First-principles data

r²SCAN+U gives RbV2(PO4)3 (C2, no. 5) an average Bader volume of Rb of 24.5 Å3, an average Bader volume of V of 6.8 Å3, an average Bader volume of P of 2.7 Å3 and an average Bader volume of O of 15.2 Å3.

r²SCAN+rVV10 predicts that C22H23ClN2O3 (P1, no. 1) has an average Bader volume of C of 8.2 Å3, an average Bader volume of H of 6.4 Å3, an average Bader volume of O of 13.9 Å3, an average Bader volume of N of 18.0 Å3 and an average Bader volume of Cl of 29.1 Å3.

r2SCAN gives YPt2Ga2 (I4/mmm, no. 139) an average Bader volume of Y of 15.4 Å3, an average Bader volume of Pt of 25.1 Å3 and an average Bader volume of Ga of 13.6 Å3.

r2SCAN predicts that AgNO3 (Pbca) has an average Bader volume of Ag of 18.4 Å3, an average Bader volume of N of 5.5 Å3 and an average Bader volume of O of 13.2 Å3.

r2SCAN gives Cu3SeS (P6_3mc, no. 186) an average Bader volume of Cu of 13.3 Å3, an average Bader volume of Se of 22.4 Å3 and an average Bader volume of S of 22.1 Å3.

r²SCAN+rVV10 gives C14H14BrNO5 (P2_1, no. 4) an average Bader volume of C of 8.8 Å3, an average Bader volume of H of 6.2 Å3, an average Bader volume of O of 17.3 Å3, an average Bader volume of N of 6.6 Å3 and an average Bader volume of Br of 35.5 Å3.

r²SCAN+U predicts that Ag2MnCl6 (P2_1/c, no. 14) has an average Bader volume of Ag of 18.1 Å3, an average Bader volume of Mn of 9.8 Å3 and an average Bader volume of Cl of 28.4 Å3.

r²SCAN+U+rVV10 gives C20H28CoNa2O26 (P-1, no. 2) an average Bader volume of Na of 8.7 Å3, an average Bader volume of Co of 9.3 Å3, an average Bader volume of H of 2.2 Å3, an average Bader volume of C of 7.6 Å3 and an average Bader volume of O of 17.5 Å3.

r²SCAN+U predicts that TlBa2PrCu2O7 (P4/mmm, no. 123) has an average Bader volume of Tl of 19.5 Å3, an average Bader volume of Ba of 22.1 Å3, an average Bader volume of Pr of 15.8 Å3, an average Bader volume of Cu of 10.3 Å3 and an average Bader volume of O of 13.2 Å3.

r²SCAN+rVV10 predicts that CeAuSb2 (P4/nmm, no. 129) has an average Bader volume of Ce of 21.1 Å3, an average Bader volume of Au of 22.1 Å3 and an average Bader volume of Sb of 28.5 Å3.

r2SCAN gives Cu6FeSnS8 (F-43m) an average Bader volume of Cu of 13.1 Å3, an average Bader volume of Fe of 12.1 Å3, an average Bader volume of Sn of 17.7 Å3 and an average Bader volume of S of 23.3 Å3.

r²SCAN+rVV10 predicts that RbIn3Br6 (P2_1/c, no. 14) has an average Bader volume of Rb of 29.1 Å3, an average Bader volume of In of 26.4 Å3 and an average Bader volume of Br of 38.1 Å3.